Computed values

We ran DFT (LDA) on tetragonal TiW₄Ru₅ [#123] (under biaxial strain of +0.8% in the (001) plane) and found that its electronic density of states near the Fermi level (within about 0.2 eV) is 0.861 states/eV per atom.

When transjordanite (dinickel phosphide) is calculated with DFT (PBEsol), the electronic density of states near the Fermi level (within about 0.2 eV) is 0.637 states/eV per atom.

We ran DFT (r2SCAN) on ZrTa3Si4 [Pmm2] and found that its electronic density of states near the Fermi level (within about 0.2 eV) is 0.414 states/eV per atom.

When cubic IrSn₂ [#225] is calculated with rev-vdW-DF2, the electronic density of states near the Fermi level (within about 0.2 eV) is 0.488 states/eV per atom and the average vF is 6.892 10⁵ m/s.

When hexagonal Cu₂Bi [#194] (external pressure of 6 GPa) is calculated with MS2, the electronic density of states near the Fermi level (within about 0.2 eV) is 0.338 states/eV per atom.

We ran DFT (PBE) on Eu3FeO [Pm-3m] (-2% biaxial strain in the (110) plane) (remark: doubtful) and found that its electronic density of states near the Fermi level (within about 0.2 eV) is 2.232 states/eV per atom and its spin polarization around the Fermi energy is 39.43 %.

We ran DFT (PBE) on monoclinic TaNb₃As₂P₂ [#8] and found that its electronic density of states near the Fermi level (within about 0.2 eV) is 0.181 states/eV per atom.

We ran r2SCAN+rVV10 on 1T-titanium ditelluride [#164] (under biaxial strain of -2.4% in the (0001) plane) and found that its electronic density of states near the Fermi level (within about 0.2 eV) is 0.424 states/eV per atom, its average vF is 4.349 10⁵ m/s, its strain-induced change in total energy is 8.979 meV atom⁻¹ and its avg. in-plane stress (+ = tension) is -2.228 GPa.